1. an antiparallel bilayer of GaSe-type AlTe in AbbA CbbC stacking, sites lettered from the bottom, anions in capitals: HSE06-D3(BJ) on r²SCAN+rVV10 geometries (remark: not checked against measurements; sensitive to the layer spacing, which this method didn't relax) energy relative to AbbA BaaB stacking -2.18 meV per unit cell
2. Ti–O bond cleavage in Ti(OH)3-OTi(OH)3 (a cluster model of TiO2) by F⁻ in aqueous solution, 3 extra explicit H2O, [etchant] = 1 M, incoming ligand coordinates to the metal first: ωB97M-V/SMD//B3LYP-D4 (remark: this method missed its lab check; includes the metal's uptake of water; the metal may hold too few waters; forms with a further bridge, which can be much lower, were left out) electronic energy of the titanium–oxygen bond cleavage transition state (TS2) referenced to the infinitely separated reactants -72.5 kJ/mol, relative electronic energy of the product complex (separated reactants set to zero) -93.1 kJ/mol
3. surface reaction SiH3N(CH3)2(ad) → N(CH3)2(ad) + SiH3(ad) on Si-terminated NbSi2(10-12) after deposition of 13.7 Si atoms/nm², 1.53 nm² of surface per periodic cell: optB88-vdW//rev-vdW-DF2 (remark: the same calculation in rev-vdW-DF2 missed its lab check on clean surfaces' barriers; the surface itself rearranges; the layer has a lower arrangement that the search missed) activation barrier relative to the adsorbed reactant 0.56 eV
4. Al2SiO5 on GaN(0001), N atom (bonded to 1 H at 1.01 Å and 3 Ga at 1.95 to 1.96 Å; bonded to the added H; 6.4 Å into the GaN from the interface at the N face (000-1) of GaN) at interstitial H (charge +1; 5.4 Å into the GaN from the interface at the N face (000-1) of GaN) in a stack: HSE06 ΔSCF (remark: atoms' shifts narrowly missed their lab check; one small model of the interface) ΔBE (N 1s, same atom, with defect minus without) 1.27 eV
5. amorphous In-Ga-O with In:Ga = 2:1, O atom (bonded to 2 In and 1 Ga; 3.36 Å from the defect) at an O vacancy (charge +2; the missing O was bonded to 3 In; nearest metals In at 2.3 Å, In at 2.6 Å, Ga at 2.9 Å, In at 3.3 Å and Ga at 3.4 Å): DFT (r2SCAN) (remark: such values missed their lab check; a learned potential made the glass) ¹⁷O quadrupole coupling constant (C_Q) 5.95 MHz, η (EFG) 0.77
6. formation of SiH2Cl* and H* from SiH3Cl* on the Ni/Si-terminated NiSi(111) slab with PF3 preadsorbed at a surface density of 2.6 nm⁻², 1.16 nm² of surface per periodic cell: optB88-vdW//rev-vdW-DF2 (remark: the same calculation in rev-vdW-DF2 missed its lab check on clean surfaces' barriers; an adsorbed state may be short-lived) activation barrier relative to the adsorbed reactant 0.56 eV
7. β-Si3N4(0001) (6.0 OH/nm², 6.0 NH/nm²), Ga atom (bonded to 3 C, and to O of the surface) of intact adsorbed GaMe3, adsorption density 0.67 nm⁻²: r²SCAN ΔSCF on r²SCAN+rVV10 geometries (remark: its lab check passed, but had no case like this; the surface is metastable, as it has a lower form; its calibration, in a metal, may not carry over) E_B(Ga 2p3/2) (adsorbate-free surface E_vac = 0, calibrated to one experimental line) 1121.99 eV
8. zinc-blende GaP (F-43m, no. 216), defect pair of a phosphorus monovacancy and phosphorus-site nitrogen, defect charge of -1: DFT (r2SCAN) net atomic charge from Bader analysis for one P atom 4.8 Å from the center of the defect -0.79 e, net atomic charge from Bader analysis for one P atom 4.9 Å from the center of the defect -0.79 e, net atomic charge from Bader analysis for one P atom 5.0 Å from the center of the defect -0.81 e, net atomic charge from Bader analysis for one P atom 5.1 Å from the center of the defect -0.80 e, net atomic charge from Bader analysis for one P atom 5.2 Å from the center of the defect -0.80 e, net atomic charge from Bader analysis for one P atom 5.7 Å from the center of the defect -0.81 e